Hg2SeTe4Zn3 (R3m) was studied in r2SCAN+SOC (remark: doubtful: it includes the strain energy of another functional's geometry), where its formation energy equals -0.44 eV per atom.

Within MACE-MPA-0 (machine-learned potential), CdO4Rb2Zn2 (C2/m) is found to have a formation energy of -1.38 eV per atom.

Al4FeGa2Zn2 (Amm2) was studied in PET-OMat-S (machine-learned potential), where its formation energy equals -0.08 eV per atom.

Zr3TiSe8 (P-3m1) was studied in r2SCAN+D3(BJ), where its formation energy equals -1.50 eV per atom.

Sr2ScBiO6 (R-3) was studied in SCAN+rVV10 (remark: doubtful: it includes the strain energy of another functional's geometry), where its formation energy equals -2.73 eV per atom.

Within OFR2, In3Ni7 (C2/m) (remark: doubtful: it includes the strain energy of another functional's geometry) is found to have a formation energy of -0.07 eV per atom.

Within r2SCAN, ZrTi3Nb2Sb2 (I4mm) is found to have a formation energy of -0.39 eV per atom.

Co5Ru3 (Pmm2) was studied in BEEF-vdW (remark: doubtful: it includes the strain energy of another functional's geometry), where its formation energy equals 0.11 eV per atom.

Within r2SCAN+SOC, Ti5Ru4Rh (P4/mmm) (remark: doubtful: it includes the strain energy of another functional's geometry) is found to have a formation energy of -0.84 eV per atom.

Co5Fe6Ni (P-3m1) was studied in r2SCAN, where its formation energy equals -0.19 eV per atom.

Within HSE06, Ga4SSe4Te (Pmm2) is found to have a formation energy of -0.66 eV per atom.

PdPt4RhTa6 (I4/mmm) was studied in optB86b-vdW (remark: doubtful: it includes the strain energy of another functional's geometry), where its formation energy equals -0.56 eV per atom.

Ge2Rh5Si (Pmc2_1) was studied in rMS-RPBEl (remark: doubtful: it includes the strain energy of another functional's geometry), where its formation energy equals -0.59 eV per atom.

Within TM, IrMgZn2 (I-4m2) (remark: doubtful: it includes the strain energy of another functional's geometry) is found to have a formation energy of -0.23 eV per atom.

LaRh2P2 (I4/mmm) was studied in PBEsol, where its formation energy equals -1.21 eV per atom.

Fe2Si (P4/mmm) was studied in PBEsol, where its formation energy equals -0.41 eV per atom. Experiment gives Fe2Si (phase not stated) a formation enthalpy of -77.9 kJ/mol, or -0.269 eV/atom.

Within PBEsol, Ca2NiPdSr6 (Amm2) is found to have a formation energy of -0.13 eV per atom.

MoO6UV (Cm) was studied in r2SCAN (remark: doubtful: it includes the strain energy of another functional's geometry), where its formation energy equals -2.79 eV per atom.

Within HSE06+D3(BJ), S7Sn4Te (Pm) is found to have a formation energy of -0.53 eV per atom.

Within r2SCAN+D3(BJ), an isolated sheet of H6Li2O6Pt (P-3) (1-layer slab) is found to have a formation energy of -1.20 eV per atom.

Within LDA, Ge6Nb2Ta (C222) (remark: doubtful: it includes the strain energy of another functional's geometry) is found to have a formation energy of -0.40 eV per atom.

Within PET-OMAD-S (machine-learned potential), HfTi7S8 (P-6m2) is found to have a formation energy of -1.65 eV per atom.

An isolated sheet of Cu2STe (P4mm) (1-layer slab) was studied in PET-OMat-S (machine-learned potential) (remark: doubtful: it includes the strain energy of another functional's geometry), where its formation energy equals -0.03 eV per atom.

CuGaIrV (F-43m) was studied in r2SCAN, where its formation energy equals -0.33 eV per atom.